Simulation summary

- low-cristobalite SiO2(101) carrying 4.9 single silanol (≡Si–OH) sites per nm², etch step (*CH2)(*O)2SiF + HCl(g) → (*CH2)(*O)SiClF + *OH (HCl breaking the Si-O back bond; CH2 in place of one of the site's O neighbours), 1.63 nm² cell: r2SCAN+rVV10 Si-Cl distance at the transition state (a bond that the reaction forms) 2.43 Å, O-H distance at the transition state (a bond that the reaction forms) 0.98 Å, scissile Cl–H bond length in the transition structure 2.12 Å, scissile Si–O bond length in the transition structure 1.86 Å
- amorphous InGaZnO4 (cooled at 270 K/ps), O atom (bonded to 2 In and 1 Ga; 3.05 Å from the defect) at interstitial H (charge -1; as a hydroxyl; nearest metals In at 2.7 Å, In at 2.8 Å, Ga at 3.2 Å, In at 3.5 Å and Zn at 3.5 Å): HSE06 on r2SCAN geometries (remark: such values missed their lab check; a learned potential made the glass; it may ionize in a larger cell; metals trap two of the electrons, and in HSE06 such forms are almost never as stable as charge +1) electric quadrupole coupling constant C_Q of the O-17 nucleus 5.59 MHz